{"formula": "orthorhombic Zr2PdC", "sg": "Cmcm", "case": "He_i", "xc": "GGA-PBEsol", "binding energy Eb of one inserted He atom [eV]": -1.67, "excess volume of the cell with one added He atom over the pristine cell [Å³]": 5.8, "total magnetic moment of the cell with one extra He atom relative to the pristine cell [Bohr magnetons]": 0.00}
{"formula": "Y3Pa3Ge2Si9", "sg": "Pmma", "case": "interstitial He", "xc": "r²SCAN", "binding energy Eb of one inserted He atom [eV]": -1.64, "excess volume of the cell with one added He atom over the pristine cell [Å³]": 5.9, "total magnetic moment of the cell with one extra He atom relative to the pristine cell [Bohr magnetons]": 0.00}
{"formula": "KSc6Hf2N9", "sg": "P-3m1", "case": "interstitial He", "xc": "r²SCAN", "remark": "in a cell of 54 atoms", "binding energy Eb of one inserted He atom [eV]": -1.23, "excess volume of the cell with one added He atom over the pristine cell [Å³]": 3.7}
{"formula": "orthorhombic ZrPdAs", "sg": "Pmmn", "case": "He_i", "xc": "r²SCAN", "binding energy Eb of one inserted He atom [eV]": -2.57, "excess volume of the cell with one added He atom over the pristine cell [Å³]": 7.3, "total magnetic moment of the cell with one extra He atom relative to the pristine cell [Bohr magnetons]": 0.00}
{"formula": "KTi5TaSi10As2", "sg": "Imm2", "case": "interstitial He", "xc": "r²SCAN", "binding energy Eb of one inserted He atom [eV]": -0.83, "excess volume of the cell with one added He atom over the pristine cell [Å³]": 5.5, "total magnetic moment of the cell with one extra He atom relative to the pristine cell [Bohr magnetons]": 0.00}
{"formula": "orthorhombic trisodium vanadate", "sg": "Pnma", "case": "He_i", "xc": "r²SCAN", "remark": "in a cell of 32 atoms", "binding energy Eb of one inserted He atom [eV]": -0.19, "excess volume of the cell with one added He atom over the pristine cell [Å³]": 3.4}
{"formula": "Rb2HfO3", "sg": "Cmcm", "case": "interstitial He", "xc": "r²SCAN", "remark": "in a cell of 12 atoms", "binding energy Eb of one inserted He atom [eV]": -0.52, "excess volume of the cell with one added He atom over the pristine cell [Å³]": 10.9}
{"formula": "monoclinic Pd7Al12", "sg": "Cm", "case": "He_i", "xc": "r²SCAN", "remark": "in a cell of 19 atoms", "binding energy Eb of one inserted He atom [eV]": -1.27, "excess volume of the cell with one added He atom over the pristine cell [Å³]": 4.9}
{"formula": "GdTi4C2O4", "sg": "Cmc21", "case": "interstitial He", "xc": "r²SCAN", "binding energy Eb of one inserted He atom [eV]": -2.49, "excess volume of the cell with one added He atom over the pristine cell [Å³]": 7.0, "total magnetic moment of the cell with one extra He atom relative to the pristine cell [Bohr magnetons]": -0.22}
{"formula": "orthorhombic U3GeSi4", "sg": "Amm2", "case": "He_i", "xc": "r²SCAN", "binding energy Eb of one inserted He atom [eV]": -1.27, "excess volume of the cell with one added He atom over the pristine cell [Å³]": 6.1, "total magnetic moment of the cell with one extra He atom relative to the pristine cell [Bohr magnetons]": 0.07}
{"formula": "rutile-type zirconium oxide", "case": "He_i", "xc": "r²SCAN", "binding energy Eb of one inserted He atom [eV]": -1.42, "excess volume of the cell with one added He atom over the pristine cell [Å³]": 1.5}
{"formula": "monoclinic Na2Zr7N10", "sg": "P21/m", "case": "He_i", "xc": "r²SCAN", "binding energy Eb of one inserted He atom [eV]": -0.63, "excess volume of the cell with one added He atom over the pristine cell [Å³]": 1.7, "total magnetic moment of the cell with one extra He atom relative to the pristine cell [Bohr magnetons]": 0.00}
{"formula": "monoclinic Si4N5", "sg": "C2/m", "case": "He_i", "xc": "r²SCAN", "binding energy Eb of one inserted He atom [eV]": -0.22, "excess volume of the cell with one added He atom over the pristine cell [Å³]": 1.4, "total magnetic moment of the cell with one extra He atom relative to the pristine cell [Bohr magnetons]": 0.00}
{"formula": "tetragonal gallium orthoarsenate", "sg": "I41md", "case": "He_i", "xc": "r²SCAN", "binding energy Eb of one inserted He atom [eV]": -2.17, "excess volume of the cell with one added He atom over the pristine cell [Å³]": 5.9, "total magnetic moment of the cell with one extra He atom relative to the pristine cell [Bohr magnetons]": 0.00}
{"formula": "hexagonal Sc4GaN3", "sg": "P63/mmc", "case": "He_i", "xc": "r²SCAN", "binding energy Eb of one inserted He atom [eV]": -1.58, "excess volume of the cell with one added He atom over the pristine cell [Å³]": 4.3, "total magnetic moment of the cell with one extra He atom relative to the pristine cell [Bohr magnetons]": 0.00}
{"formula": "tetragonal Pa3SbN4", "sg": "P4/mmm", "case": "He_i", "xc": "r²SCAN", "binding energy Eb of one inserted He atom [eV]": -1.26, "excess volume of the cell with one added He atom over the pristine cell [Å³]": 2.3, "total magnetic moment of the cell with one extra He atom relative to the pristine cell [Bohr magnetons]": 0.00}